Calculated properties

the surface reaction HI(a) → H(a) + I(a) over Si-terminated NbSi$_2$(10$\bar{1}$2) precovered by Si at 9.8 per nm² (surface cell area 1.53 nm²) was studied in harmonic transition-state theory on optB88-vdW//rev-vdW-DF2 (remark: the same calculation in rev-vdW-DF2 missed its lab check on clean surfaces' barriers; an adsorbed state may be short-lived; no saddle, as the path falls straight to the products), where its log10 of the forward rate constant in s⁻¹ at 200 °C equals 12.9, its log10 of the forward rate constant in s⁻¹ at 300 °C equals 12.7 and its log10 of the forward rate constant in s⁻¹ at 400 °C equals 12.5.